Simulation summary

formula & space group & system & functional & remark & result \\
\hline
C$_{6}$H$_{6}$S$_{6}$ & P2$_{1}$/c & - & HISS & - & calculated minimum vertical band gap 4.004 eV; hole effective mass m$_{h}$* harmonically averaged over directions 3.728 m_0 \\
BaSr$_{2}$CaHf$_{2}$Ti$_{2}$O$_{12}$ & R3m & - & MACE-MPA-0 (machine-learned potential) & without LO-TO splitting & maximum zone-center phonon frequency (no LO-TO splitting) 846 cm⁻¹ \\
RuAl$_{2}$ & I4/mmm & under uniaxial strain of +1% in the [110] direction & DFT (PBEsol) & - & cell volume per atom 13.8 A^3/atom \\
V4FeIr5 & P4/mmm & - & PBEsol+DMFT & - & largest long-lived d-shell local moment in the paramagnetic state 1.728 μB; largest unscreened (instantaneous) d-shell local moment 2.369 μB; quasiparticle mass enhancement factor m*/m$_{b}$ 1.906 \\